Computed values

HSE06+D3 gives CaAu2GeS2Se2 [C2, no. 5] an electron band mass of 0.30 m₀.
LDA gives SrCu2O2 [I41/amd, no. 141] (uniaxial strain ∥ [110]: +2.25%, transverse dimensions constant) (remark: doubtful: the differences between the cells may be largely numerical noise or rounding) an electron band mass of 1.15 m₀.
r²SCAN predicts that Sr2Ca4SeTe5 [C2/m] (+2% uniaxial strain along [010], other dimensions held) (remark: doubtful) has an electron band mass of 0.38 m₀.
PBEsol predicts that ordered PbS0.4Se0.2Te0.4 [I4mm, no. 107] (remark: doubtful: two programs disagree under PBEsol) has an electron band mass of 0.39 m₀.
GFN1-xTB (tight binding) gives WS2 [P-6m2] (remark: doubtful: it relaxed to a cell whose proportions differ from the given one's by over 8%) an electron band mass of 0.66 m₀.
r²SCAN+SOC predicts that ordered Mg0.5Zn0.5S0.5Se0.5 [R3m, no. 160] has an electron band mass of 0.20 m₀.
SCAN+rVV10 predicts that ordered LiSn0.5Ge0.5S2 [Cm, no. 8] has an electron band mass of 0.42 m₀.
PBEsol+D3(BJ) predicts that C16H12O2Se9 [P-1, no. 2] (lattice fixed to that of C16H12O2S9) has an electron band mass of 5.28 m₀.